{"formula": "AgBS₂", "sg": "I4̄2d, no. 122", "case": "-3% (001) biaxial strain, out-of-plane dimension fixed", "xc": "r²SCAN", "energy relative to the unstrained structure [meV atom⁻¹]": 23.36, "direction-averaged in-plane stress σ_ip (positive for tension) [GPa]": -8.152}
{"formula": "B₃P₂Sb", "sg": "P3m1, no. 156", "case": "biaxially strained by +1% in the (0001) plane", "xc": "r²SCAN", "energy relative to the unstrained structure [meV atom⁻¹]": 2.937, "direction-averaged in-plane stress σ_ip (positive for tension) [GPa]": 3.477}
{"formula": "rutile germanium dioxide", "case": "biaxially strained by -1% in the (110) plane", "xc": "GGA-PBEsol", "energy relative to the unstrained structure [meV atom⁻¹]": 4.010, "direction-averaged in-plane stress σ_ip (positive for tension) [GPa]": -6.797}
{"formula": "tetradymite (Bi2Te2S)", "sg": "R-3m", "case": "+3.6% shear strain between [11-20] and [0001]", "xc": "rev-vdW-DF2", "energy relative to the unstrained structure [meV atom⁻¹]": 2.567, "shearing stress (τ) [GPa]": 0.685}
{"formula": "scheelite strontium tungstate", "case": "uniaxial [110] strain of +1.5%", "xc": "r²SCAN", "energy relative to the unstrained structure [meV atom⁻¹]": 1.010, "uniaxial stress (tension positive) [GPa]": 1.453}
{"formula": "RuPt", "sg": "P4/mmm, no. 123", "case": "[100]–[001] shear strain: +5.4%", "xc": "MACE-MPA-0 (machine-learned potential)", "energy relative to the unstrained structure [meV atom⁻¹]": 26.61, "shearing stress (τ) [GPa]": 10.69}
{"formula": "MgCd₅S₆", "sg": "Cm, no. 8", "case": "biaxially strained by -2.4% in the (010) plane", "xc": "BEEF-vdW", "energy relative to the unstrained structure [meV atom⁻¹]": 8.106, "direction-averaged in-plane stress σ_ip (positive for tension) [GPa]": -1.908}
{"formula": "AgSnGaF₆", "sg": "P3, no. 143", "case": "biaxially strained by -1.5% in the (0001) plane", "xc": "BEEF-vdW", "energy relative to the unstrained structure [meV atom⁻¹]": 2.203, "direction-averaged in-plane stress σ_ip (positive for tension) [GPa]": -1.173}